First-principles data

We ran ωB97X-D3(BJ) on the complex between the products NiBrCl and HCl of the gas-phase NiCl$_{2}$ + HBr protolysis (in the S = 1 spin state) and found that its Ni-Cl distance (bond that the reaction breaks) is 2.43 Å, its Ni-Cl Mayer bond order (bond that the reaction breaks) is 0.39, its H-Br distance (bond that the reaction breaks) is 2.85 Å, its H-Br Mayer bond order (bond that the reaction breaks) is 0.03, its Ni-Br distance (bond that the reaction forms) is 2.26 Å and its Ni-Br Mayer bond order (bond that the reaction forms) is 1.00.